WAg$_2$Te$_4$ (space group I$\bar{4}$2m) by BEEF-vdW -> elastic modulus C$_{13}$ 4.18 GPa, elastic modulus C$_{33}$ 12.37 GPa, elastic modulus C$_{44}$ 6.11 GPa, ν$_H$ 0.211
Al$_2$AuAgO$_4$ (space group P$\bar{6}$m2) by PBEsol -> elastic modulus C$_{13}$ 90.18 GPa, elastic modulus C$_{33}$ 502.9 GPa, elastic modulus C$_{44}$ 26.31 GPa, ν$_H$ 0.331
CuScMg (space group I4mm) by optPBE-vdW -> elastic modulus C$_{13}$ 45.87 GPa, elastic modulus C$_{33}$ 83.11 GPa, elastic modulus C$_{44}$ 44.74 GPa, Drude plasma energy ħω_p averaged over directions 5.074 eV, ab-plane unscreened plasma frequency 5.058 eV, c-axis unscreened plasma energy 5.107 eV
Y$_2$SbTe (space group R$\bar{3}$m) by PBEsol -> elastic modulus C$_{13}$ 51.45 GPa, elastic modulus C$_{33}$ 92.08 GPa, elastic modulus C$_{44}$ 57.10 GPa, Drude plasma energy ħω_p averaged over directions 4.587 eV, ab-plane unscreened plasma frequency 4.650 eV, c-axis unscreened plasma energy 4.457 eV
RhLiS$_2$ (space group P$\bar{3}$m1) by PBEsol -> elastic modulus C$_{13}$ 41.23 GPa, elastic modulus C$_{33}$ 86.14 GPa, elastic modulus C$_{44}$ 32.32 GPa, ν$_H$ 0.270, longitudinal wave speed c$_L$ in a polycrystal 5.251 km/s, S-wave velocity of the polycrystalline material 2.950 km/s
MgTaPt2 (space group P4/mmm) by PBEsol -> elastic modulus C$_{13}$ 127.9 GPa, elastic modulus C$_{33}$ 248.1 GPa, elastic modulus C$_{44}$ 118.1 GPa, Drude plasma energy ħω_p averaged over directions 5.770 eV, ab-plane unscreened plasma frequency 5.599 eV, c-axis unscreened plasma energy 6.098 eV
Na2CdSiSe4 (space group I-4) by PBEsol -> elastic modulus C$_{13}$ 26.31 GPa, elastic modulus C$_{33}$ 22.68 GPa, elastic modulus C$_{44}$ 13.60 GPa, ν$_H$ 0.388, longitudinal wave speed c$_L$ in a polycrystal 3.003 km/s, S-wave velocity of the polycrystalline material 1.286 km/s
TiAuAl2 (space group P4/mmm) by PBEsol -> elastic modulus C$_{13}$ 94.27 GPa, elastic modulus C$_{33}$ 205.4 GPa, elastic modulus C$_{44}$ 81.20 GPa, ν$_H$ 0.274, longitudinal wave speed c$_L$ in a polycrystal 5.402 km/s, S-wave velocity of the polycrystalline material 3.015 km/s
InZn$_2$LiO$_4$ (space group I$\bar{4}$2m) by HSE06 -> elastic modulus C$_{13}$ 93.29 GPa, elastic modulus C$_{33}$ 144.0 GPa, elastic modulus C$_{44}$ 60.66 GPa, ν$_H$ 0.343
Mg$_2$CdSeTe$_2$ (space group I$\bar{4}$m2) by PBEsol -> elastic modulus C$_{13}$ 35.90 GPa, elastic modulus C$_{33}$ 46.21 GPa, elastic modulus C$_{44}$ 18.92 GPa, ν$_H$ 0.354, longitudinal wave speed c$_L$ in a polycrystal 3.656 km/s, S-wave velocity of the polycrystalline material 1.738 km/s
MgCd$_3$SeTe$_3$ (space group R3m) by PBEsol -> elastic modulus C$_{13}$ 29.11 GPa, elastic modulus C$_{33}$ 67.55 GPa, elastic modulus C$_{44}$ 12.03 GPa, ν$_H$ 0.352, longitudinal wave speed c$_L$ in a polycrystal 3.375 km/s, S-wave velocity of the polycrystalline material 1.613 km/s
PdV (space group P4/mmm) by LDA -> elastic modulus C$_{13}$ 170.0 GPa, elastic modulus C$_{33}$ 380.9 GPa, elastic modulus C$_{44}$ 143.8 GPa, ν$_H$ 0.299, longitudinal wave speed c$_L$ in a polycrystal 6.290 km/s, S-wave velocity of the polycrystalline material 3.370 km/s